Task: estimate the PBE0-D3(BJ) result for gaseous InMe2(dmae) (dmae: 2-dimethylaminoethoxo).
Answer: R(In-C), central atom-ligand 2.158 Å, R(In-O), central atom-ligand 2.065 Å, R(In-N), central atom-ligand 2.390 Å, intrinsic atomic orbital (IAO) charge of the central In atom 1.04 e and net Bader charge on the In center 1.44 e

Task: estimate the HSE06 on r2SCAN geometries result for an O atom (bonded to 1 In and 2 Ga; 2.73 Å from the defect) at interstitial H (charge -1; as H on metal; nearest metals Ga at 1.6 Å, Zn at 1.8 Å, Zn at 2.9 Å, Zn at 3.2 Å and Zn at 3.3 Å) in InGaZnO4 in the amorphous phase (remark: such values missed their lab check; a learned potential made the glass; the structure isn't a minimum in HSE06; usually not the lowest form at this charge).
Answer: ¹⁷O QCC (C_Q) 5.27 MHz